First-principles data

| formula | symmetry | case | method | remark | result |
|---|---|---|---|---|---|
| amorphous In-Ga oxide (In:Ga = 3:1) | - | O atom (bonded to 3 In; 3.63 Å from the defect) at an O vacancy holding one H (charge -1; as H on metal; the missing O was bonded to 3 In and 1 Ga; nearest metals In at 2.0 Å, Ga at 2.1 Å, In at 2.5 Å, In at 3.3 Å and In at 3.6 Å) | HSE06 on r2SCAN geometries | such values missed their lab check; a learned potential made the glass; it may ionize in a larger cell; metals trap two of the electrons, and in HSE06 such forms are almost never as stable as charge +1; includes a lasting rearrangement of the glass | ¹⁷O quadrupole coupling constant (C_Q) 5.32 MHz |
| gas-phase dissociation MoCl5(NHMe2)⁻ → MoCl4(NHMe2) + Cl⁻ | - | - | ωB97M-V//ωB97X-D3(BJ) | not checked against measurements; far from the other functionals | dissociation energy (T = 0 K) 2.14 eV |
| (101) face of α-cristobalite (SiO$_2$) bearing 4.9 NH$_2$ groups per square nanometer | - | reaction aniline → NHPh* + H* (by N-H scission, opening one of the surface's Si-O bonds), slab cell with a surface area of 1.63 nm² | rev-vdW-DF2//r2SCAN+rVV10 | r2SCAN+rVV10 missed its lab check on barriers; the slab has a lower form; the surface is metastable, as it has a lower form | activation barrier from the adsorbed state 2.12 eV; E$_{TS}$ relative to the separated reactants 1.46 eV |
| rutile titanium(IV) oxide | P4$_2$/mnm, no. 136 | Sr on the Ti site | DD-RSH-CAM | - | free-to-bound emission linewidth at room temperature (electron capture in charge state -1) 0.77 eV |
| gas-phase dissociation Et2S2 → CH3CH2S + CH3CH2S | - | parent molecule: diethyl disulfide | ωB97M-V//ωB97X-D3(BJ) | not checked against measurements | BDE at 0 K 2.78 eV |
| fluorinated monoclinic HfO$_2$(-111) at a coverage of 18.3 F nm⁻² | - | one impact of a neutral 25 eV Ar atom, 0° off-normal, 0 K slab, initial line of flight 1.14 Å from F (1.0 Å above z = 0) and 1.30 Å from Hf (0.5 Å below), depth z positive into the slab from the outermost host atom | r2SCAN molecular dynamics | one trajectory, not a mean | kinetic energy (KE) of the substrate atoms at a simulation time of 37.3 fs 6.66 eV; kinetic energy (KE) of the substrate atoms at a simulation time of 56.1 fs 10.16 eV; kinetic energy (KE) of the substrate atoms at a simulation time of 98.1 fs 7.93 eV; kinetic energy (KE) of the substrate atoms at a simulation time of 116.1 fs 9.39 eV; kinetic energy (KE) of the substrate atoms at a simulation time of 134.1 fs 9.24 eV; kinetic energy (KE) of the substrate atoms at a simulation time of 170.1 fs 9.86 eV |
| β-ZrF$_4$(100) + 1 ZrF$_4$ unit | - | reaction Zr* + F* + C2H6(g) → Zr(C2H5)* + HF(g) at the added Zr atom (originally bonded to 6 F), A = 1.54 nm² per surface cell | rev-vdW-DF2//r2SCAN+rVV10 | not checked against measurements | energy of reaction for ligand uptake 2.07 eV |
| dissociative electron attachment to gas-phase AsO(OH)$_2$ yielding O⁻ and As(OH)$_2$ | - | - | B2GP-PLYP-D3(BJ)//ωB97X-D3(BJ) | not checked against measurements | minimum energy thermochemically required for the reaction at 0 K 2.10 eV |